DFT results

Ba2Cu(PO4)2 (C2/m, No. 12)
functional: DFT-r2SCAN
u_rms(P) along a at 298 K: 0.080 Å
root mean square displacement (RMSD) of P along the crystallographic b axis at 298 K: 0.083 Å
rms displacement of P along c at 298 K: 0.090 Å
u_rms(O) along a at 298 K: 0.099 Å
root mean square displacement (RMSD) of O along the crystallographic b axis at 298 K: 0.114 Å
rms displacement of O along c at 298 K: 0.116 Å

Cs3(B12H12)Br (R-3m, No. 166)
functional: DFT-r2SCAN
rms displacement of Cs along c at 298 K: 0.176 Å
root-mean-square displacement of cesium perpendicular to the c axis at 298 K: 0.170 Å
rms displacement of B along c at 298 K: 0.143 Å
root-mean-square displacement of boron perpendicular to the c axis at 298 K: 0.137 Å
rms displacement of H along c at 298 K: 0.204 Å
root-mean-square displacement of hydrogen perpendicular to the c axis at 298 K: 0.194 Å

strontium yttrium ruthenate (P21/c, No. 14)
functional: DFT-r2SCAN
u_rms(Sr) along a at 298 K: 0.087 Å
root mean square displacement (RMSD) of Sr along the crystallographic b axis at 298 K: 0.089 Å
rms displacement of Sr along c at 298 K: 0.088 Å
u_rms(Y) along a at 298 K: 0.062 Å
root mean square displacement (RMSD) of Y along the crystallographic b axis at 298 K: 0.062 Å
rms displacement of Y along c at 298 K: 0.064 Å

MgSn2O3 (Pnma, No. 62)
functional: DFT-r2SCAN
u_rms(Mg) along a at 298 K: 0.111 Å
root mean square displacement (RMSD) of Mg along the crystallographic b axis at 298 K: 0.081 Å
rms displacement of Mg along c at 298 K: 0.087 Å
u_rms(Sn) along a at 298 K: 0.087 Å
root mean square displacement (RMSD) of Sn along the crystallographic b axis at 298 K: 0.085 Å
rms displacement of Sn along c at 298 K: 0.088 Å

Cu2TiS3 (C2/m, No. 12)
functional: DFT-r2SCAN
u_rms(Cu) along a at 298 K: 0.121 Å
root mean square displacement (RMSD) of Cu along the crystallographic b axis at 298 K: 0.142 Å
rms displacement of Cu along c at 298 K: 0.120 Å
u_rms(Ti) along a at 298 K: 0.088 Å
root mean square displacement (RMSD) of Ti along the crystallographic b axis at 298 K: 0.092 Å
rms displacement of Ti along c at 298 K: 0.094 Å

CoSnTeO6 (P-31c, No. 163)
functional: r2SCAN+U
rms displacement of O along c at 298 K: 0.079 Å
root-mean-square displacement of oxygen perpendicular to the c axis at 298 K: 0.074 Å

Ca3CuRhO6 (C2/c, No. 15)
functional: DFT-r2SCAN
u_rms(Ca) along a at 298 K: 0.081 Å
root mean square displacement (RMSD) of Ca along the crystallographic b axis at 298 K: 0.082 Å
rms displacement of Ca along c at 298 K: 0.079 Å
u_rms(Cu) along a at 298 K: 0.071 Å
root mean square displacement (RMSD) of Cu along the crystallographic b axis at 298 K: 0.092 Å
rms displacement of Cu along c at 298 K: 0.069 Å

Cs3ZnH5 (I4/mcm, No. 140)
functional: DFT-r2SCAN
rms displacement of Cs along c at 298 K: 0.183 Å
root-mean-square displacement of cesium perpendicular to the c axis at 298 K: 0.185 Å
rms displacement of Zn along c at 298 K: 0.141 Å
root-mean-square displacement of zinc perpendicular to the c axis at 298 K: 0.160 Å
rms displacement of H along c at 298 K: 0.230 Å
root-mean-square displacement of hydrogen perpendicular to the c axis at 298 K: 0.234 Å

Cs3AlO3 (P21/c, No. 14)
functional: DFT-r2SCAN
u_rms(O) along a at 298 K: 0.135 Å
root mean square displacement (RMSD) of O along the crystallographic b axis at 298 K: 0.179 Å
rms displacement of O along c at 298 K: 0.134 Å

RbCr3O8 (C2/m, No. 12)
functional: r2SCAN+U
u_rms(Rb) along a at 298 K: 0.178 Å
root mean square displacement (RMSD) of Rb along the crystallographic b axis at 298 K: 0.151 Å
rms displacement of Rb along c at 298 K: 0.118 Å
u_rms(Cr) along a at 298 K: 0.093 Å
root mean square displacement (RMSD) of Cr along the crystallographic b axis at 298 K: 0.079 Å
rms displacement of Cr along c at 298 K: 0.100 Å

rubidium selenate (Pnma, No. 62)
functional: DFT-r2SCAN
u_rms(O) along a at 298 K: 0.171 Å
root mean square displacement (RMSD) of O along the crystallographic b axis at 298 K: 0.182 Å
rms displacement of O along c at 298 K: 0.178 Å

Ba6PtS5 (C2/m, No. 12)
functional: r2SCAN+rVV10
u_rms(S) along a at 298 K: 0.107 Å
root mean square displacement (RMSD) of S along the crystallographic b axis at 298 K: 0.107 Å
rms displacement of S along c at 298 K: 0.108 Å

CaPtIn2 (Cmcm)
functional: DFT-r2SCAN
u_rms(Ca) along a at 298 K: 0.106 Å
root mean square displacement (RMSD) of Ca along the crystallographic b axis at 298 K: 0.094 Å
rms displacement of Ca along c at 298 K: 0.118 Å
u_rms(Pt) along a at 298 K: 0.085 Å
root mean square displacement (RMSD) of Pt along the crystallographic b axis at 298 K: 0.091 Å
rms displacement of Pt along c at 298 K: 0.088 Å

iron trialuminide (P42/mnm, No. 136)
functional: DFT-r2SCAN
rms displacement of Fe along c at 298 K: 0.061 Å
root-mean-square displacement of iron perpendicular to the c axis at 298 K: 0.055 Å
rms displacement of Al along c at 298 K: 0.088 Å
root-mean-square displacement of aluminum perpendicular to the c axis at 298 K: 0.079 Å

HfSnO4 (Cmmm, No. 65)
functional: DFT-r2SCAN
u_rms(Hf) along a at 298 K: 0.065 Å
root mean square displacement (RMSD) of Hf along the crystallographic b axis at 298 K: 0.057 Å
rms displacement of Hf along c at 298 K: 0.049 Å
u_rms(Sn) along a at 298 K: 0.054 Å
root mean square displacement (RMSD) of Sn along the crystallographic b axis at 298 K: 0.060 Å
rms displacement of Sn along c at 298 K: 0.048 Å

La13Gd3O24 (C2, No. 5)
functional: DFT-r2SCAN
u_rms(La) along a at 298 K: 0.072 Å
root mean square displacement (RMSD) of La along the crystallographic b axis at 298 K: 0.072 Å
rms displacement of La along c at 298 K: 0.071 Å
u_rms(Gd) along a at 298 K: 0.068 Å
root mean square displacement (RMSD) of Gd along the crystallographic b axis at 298 K: 0.067 Å
rms displacement of Gd along c at 298 K: 0.069 Å